(0 0 1)-oriented Ag$_{11}$Sb surface [C2/m], sites: 1 | RPA, on RPBE's structures | sulfur adsorption energy in the random phase approximation: 0.25 eV